Calculated properties

boron nitride [F4̄3m, cubic], point defect B_N, charge +1, spin 1/2, about Cs symmetry, nucleus: B with 3 N at 1.52 to 1.58 Å and 1 B at 1.61 Å, 1.61 Å from the atom with the most spin, mean of 2 alike by DD-PBE0 on HSE06 geometries (remark: the ground state is unsure) → isotropic ¹¹B hyperfine coupling constant 9.29 MHz, A_dip(¹¹B) (A∥ = A_iso + 2A_dip) 6.12 MHz, ¹¹B nuclear quadrupole coupling eQV_zz/h -1.47 MHz, net spin within the atom's Voronoi cell 0.044 electrons